Computed values

Calculations on the first intermediate in the aqueous oxidation of the Ge-Sn bond of GeF3-SnH3 (a cluster model of GeSn) by HO2⁻ (3 further explicit waters, etchant at 1 mol/L, multistep oxidation; at this point: adduct) with B3LYP-D4/C-PCM yield an interatomic distance r(Ge-Sn) for the bond to the departing group of 2.653 Å, an internuclear separation R(Ge–O) of the new bond of 2.174 Å and an angle between the newly formed bond and the leaving-group bond of 90 °.